Computed values

molybdenum interfacial diffusion at the coincidence-lattice interface of Ru(0001) against Ti-terminated TiN(111) (16:13 surface unit cells, twist angle 13.9°, in-plane strain in TiN of 0.3% and 0.3%) was studied in r2SCAN (remark: this method missed its lab check; an idealized interface), where its Mo_Ru–V_Ru pair migration barrier along [2-1-10] equals 2.52 eV and its Mo_Ru–V_Ru pair migration barrier along [01-10] equals 2.52 eV.